* RuYSi2 (space group No. 63): DFT-r2SCAN magnetic moment 0.0 μ_B/atom
* Ru2ScCa2 (space group No. 139): DFT-r2SCAN (remark: the magnetic order is undecided) magnetic moment 0.0 μ_B/atom
* La3SbSe3 (space group No. 161): DFT-r2SCAN magnetic moment 0.0 μ_B/atom
* PdMg2GeO6 (space group No. 146): r2SCAN+rVV10 magnetic moment 0.0 μ_B/atom